Ti3FeAl4 [P4/mmm], on the lattice of Mn3FeAl4; GGA-PBEsol; mean distance to the nearest neighbour: 2.486 Å; mean distance from the Ti site to its 14 nearest neighbours: 2.723 Å
CoGe<sub>2</sub> (cobalt digermanide) [No. 64], +2% uniaxial strain along [100], other dimensions held; r²SCAN; mean distance to the nearest neighbour: 2.461 Å; shortest distance from Co to its first shell of neighbours: 2.458 Å; longest distance from Co to its first shell of neighbours: 2.567 Å
BiCd<sub>3</sub>Cl<sub>3</sub> [No. 6]; r²SCAN; mean distance to the nearest neighbour: 2.591 Å; lattice constant a: 6.642 Å; lattice constant b: 4.817 Å; lattice constant c: 7.293 Å; β of the conventional cell: 102.2 °
Sn<sub>3</sub>HfS<sub>4</sub>Se<sub>2</sub>Te<sub>2</sub> [No. 8], -2.4% biaxial strain in the (001) plane, other dimensions held; r2SCAN+D3(BJ); mean distance to the nearest neighbour: 2.608 Å; shortest distance from Sn to its first shell of neighbours: 2.588 Å; longest distance from Sn to its first shell of neighbours: 2.884 Å
ZnSeO<sub>4</sub> (zinc selenate) [No. 88], on the lattice of ZnMoO4; r²SCAN; mean distance to the nearest neighbour: 1.757 Å; mean distance from the Se site to its 4 nearest neighbours: 1.678 Å
CrMg<sub>3</sub>O<sub>6</sub> [No. 146], on the lattice of Mg3MoO6; r²SCAN; mean distance to the nearest neighbour: 1.879 Å; mean distance from the Cr site to its 6 nearest neighbours: 1.874 Å
Au<sub>6</sub>PNbS<sub>8</sub> [No. 115], on the lattice of Ag6PNbS8; HSE; mean distance to the nearest neighbour: 2.323 Å; mean distance from the Au site to its first shell of neighbours: 2.737 Å
AlSc<sub>3</sub>N<sub>4</sub> [No. 10], +1.5% biaxial strain in the (100) plane, other dimensions held; r²SCAN; mean distance to the nearest neighbour: 2.177 Å; shortest distance from N to its first shell of neighbours: 2.116 Å; longest distance from N to its first shell of neighbours: 2.292 Å
Cu3Ti-type SnCu<sub>3</sub>, +1.2% shear strain between [100] and [010]; r²SCAN; mean distance to the nearest neighbour: 2.609 Å; shortest distance from Sn to its first shell of neighbours: 2.693 Å; longest distance from Sn to its first shell of neighbours: 2.766 Å
NiPt<sub>4</sub>RuSi<sub>4</sub> [No. 38], on the lattice of RuPt4NiGe4; r²SCAN; mean distance to the nearest neighbour: 2.501 Å; mean distance from the Si site to its first shell of neighbours: 2.555 Å
LaSO [No. 64], +3.6% shear strain between [100] and [001]; GGA-PBEsol; mean distance to the nearest neighbour: 2.277 Å; shortest distance from O to its first shell of neighbours: 2.360 Å; longest distance from O to its first shell of neighbours: 2.406 Å
SnGe2Si2 [Imm2], +4.5% uniaxial strain along [100], other dimensions held; r²SCAN; mean distance to the nearest neighbour: 2.496 Å; shortest distance from Si to its first shell of neighbours: 2.422 Å; longest distance from Si to its first shell of neighbours: 2.616 Å
Zr<sub>4</sub>O<sub>2</sub>SbS [No. 187], on the lattice of Zr4C2SbS; r²SCAN; mean distance to the nearest neighbour: 2.458 Å; mean distance from the O site to its 6 nearest neighbours: 2.324 Å
Co3Pt3Cu [Cm], +4.5% shear strain between [001] and [010]; GGA-PBEsol; mean distance to the nearest neighbour: 2.525 Å; shortest distance from Cu to its first shell of neighbours: 2.520 Å; longest distance from Cu to its first shell of neighbours: 2.729 Å
SnFeNa<sub>2</sub>S<sub>4</sub> [No. 42], on the lattice of Ag2FeSnS4; GGA-PBEsol; mean distance to the nearest neighbour: 2.321 Å; mean distance from the Na site to its 4 nearest neighbours: 2.543 Å
Ga2GeO [I-42d], on the lattice of Al2GeO; r²SCAN; mean distance to the nearest neighbour: 2.101 Å; mean distance from the Ga site to its 2 nearest neighbours: 2.018 Å
GaAl<sub>6</sub>P<sub>4</sub>As<sub>3</sub> [No. 160], +1.6% biaxial strain in the (0001) plane, other dimensions held; HSE; mean distance to the nearest neighbour: 2.409 Å; shortest distance from As to its first shell of neighbours: 2.453 Å; longest distance from As to its first shell of neighbours: 2.469 Å
Ga2Sb2Se3Te3 [Imm2], on the lattice of Sc2Sb2Se3Te3; r²SCAN; mean distance to the nearest neighbour: 2.774 Å; mean distance from the Ga site to its 6 nearest neighbours: 2.751 Å
HgAg<sub>2</sub>SiS<sub>4</sub> [No. 31], -4.5% biaxial strain in the (001) plane, other dimensions held; HSE; mean distance to the nearest neighbour: 2.231 Å; shortest distance from Si to its first shell of neighbours: 2.094 Å; longest distance from Si to its first shell of neighbours: 2.103 Å
Ti2AuNiCu2In2 [P-4m2], on the lattice of Zr2AuNiCu2In2; r²SCAN; mean distance to the nearest neighbour: 2.768 Å; mean distance from the Ti site to its 14 nearest neighbours: 2.985 Å
GeSbGaTe<sub>4</sub>, free-standing 2D crystal; r²SCAN; mean distance to the nearest neighbour: 2.896 Å; height between the outermost atoms: 10.44 Å; lattice constant a: 4.175 Å; mean distance from the Sb site to its 6 nearest neighbours: 3.067 Å
AlNaS<sub>2</sub> [No. 122], on the lattice of AgAlS2; HSE; mean distance to the nearest neighbour: 2.324 Å; mean distance from the Na site to its 4 nearest neighbours: 2.621 Å
ZrW2AlC2 [P63/mmc], on the lattice of TiW2AlC2; r²SCAN; mean distance to the nearest neighbour: 2.220 Å; mean distance from the Zr site to its 6 nearest neighbours: 2.243 Å
cubic perovskite barium bismuth oxide, at 1.5 GPa; GGA-PBEsol (remark: doubtful: the cells may differ in a second way, such as a distortion that only some of them made, so their differences needn't come from the stated change); mean distance to the nearest neighbour: 2.346 Å; shortest distance from Bi to its first shell of neighbours: 2.162 Å; longest distance from Bi to its first shell of neighbours: 2.183 Å
ZnCaOTe [No. 186], on the lattice of SrZnOTe; GGA-PBEsol; mean distance to the nearest neighbour: 2.231 Å; mean distance from the Ca site to its 3 nearest neighbours: 2.430 Å
Bi<sub>2</sub>Sr<sub>2</sub>O<sub>7</sub> [No. 12], on the lattice of Ba2Bi2O7; r²SCAN; mean distance to the nearest neighbour: 2.132 Å; mean distance from the Sr site to its 6 nearest neighbours: 2.620 Å
Ca<sub>3</sub>Bi<sub>2</sub> (tricalcium dibismuthide) [No. 167], on the lattice of Sr3Bi2; GGA-PBEsol; mean distance to the nearest neighbour: 3.323 Å; mean distance from the Ca site to its 4 nearest neighbours: 3.329 Å
HgZn<sub>2</sub>Te<sub>3</sub> [No. 1], +2.4% uniaxial strain along [001], other dimensions held; r²SCAN; mean distance to the nearest neighbour: 2.694 Å; shortest distance from Hg to its first shell of neighbours: 2.770 Å; longest distance from Hg to its first shell of neighbours: 3.162 Å
ZrPt<sub>3</sub>TeSe<sub>7</sub> [No. 156], +3% uniaxial strain along [11-20], other dimensions held; r2SCAN+D3(BJ); mean distance to the nearest neighbour: 2.578 Å; shortest distance from Se to its first shell of neighbours: 2.520 Å; longest distance from Se to its first shell of neighbours: 2.714 Å
GeBi<sub>2</sub>Te<sub>4</sub> [No. 166], -3.6% uniaxial strain along [11-20], other dimensions held; r2SCAN+rVV10; mean distance to the nearest neighbour: 2.989 Å; shortest distance from Bi to its first shell of neighbours: 3.018 Å; longest distance from Bi to its first shell of neighbours: 3.245 Å
Ni<sub>2</sub>MgO<sub>4</sub> [No. 63], on the lattice of MgTi2O4; r²SCAN; mean distance to the nearest neighbour: 1.995 Å; mean distance from the Ni site to its 6 nearest neighbours: 2.009 Å
Y6CP2S3 [C2/m], +3% shear strain between [100] and [010]; r²SCAN; mean distance to the nearest neighbour: 2.668 Å; shortest distance from S to its first shell of neighbours: 2.763 Å; longest distance from S to its first shell of neighbours: 2.983 Å